Calculated properties

With r2SCAN, we obtain for Ta2Co2NiGe in Cmcm a volume per atom of 13.0 Å3/atom.